Calculated properties

compound	case	theory	Voronoi atomic spin population ρ [electrons]
cubic Y2O3	Cl atom occupying an O lattice site, charge -1, spin 1, about C1 symmetry, nucleus: Y with 6 O at 2.23 to 2.38 Å, 3.47 Å from the atom with the most spin	r²SCAN on HSE06 geometries	0.114